Computed values

HSE06 predicts that Tl₂MnSnCl₆ [R-3, No. 148] has a calculated lowest direct bandgap of 3.43 eV and a calculated band gap with SOC of 3.19 eV.

r²SCAN gives MnAg₂Zn₄ [Cmmm, No. 65] a partial DOS of Mn 3d states at E_F per eV and Mn atom of 0.74, a partial DOS of Ag 4d states at E_F per eV and Ag atom of 0.035 and a partial DOS of Zn 3d states at E_F per eV and Zn atom of 0.008.

r²SCAN+U predicts that Rb₂LiFeF₆ [Fm-3m, No. 225] has a net spin moment of 0.00 μB per atom.

r²SCAN gives Zr₆InBi₂ [P-62m, No. 189] a C11 of 174 GPa, a C12 of 85.0 GPa, a C13 of 78.1 GPa, a C33 of 128 GPa and a C44 of 53.3 GPa.